First-principles data

Crystal; Symmetry; System; Theory; N(E) within ~0.2 eV of EF [states/eV per atom]; Average vF [10⁵ m/s]; Direction-averaged Drude plasma frequency [eV]; ⟨ρλ⟩ (orientational average) [10⁻¹⁶ Ω m²]
beta1-Cu3Al; Fm-3m, no. 225; under 20 GPa; PBEsol; 0.251; 11.96; 9.495; 6.667